Computed values

[HSE06-D3(BJ)//r²SCAN+rVV10] amorphous SiO2 film surface with an areal OH density of 4.1/nm², pentakis(dimethylamido)tantalum adsorbed on a full inhibitor layer of (dimethylamino)trimethylsilane (bound by SiMe3(NMe2) + H* → SiC3H9* + C2H7N; 2.8 per nm²), less one molecule per cell,, surface cell area 1.45 nm² (remark: not checked against measurements; one patch of a glass that a learned potential made; the slab has a lower form): adsorption energy of the intact molecule, negative when bound = -0.79 eV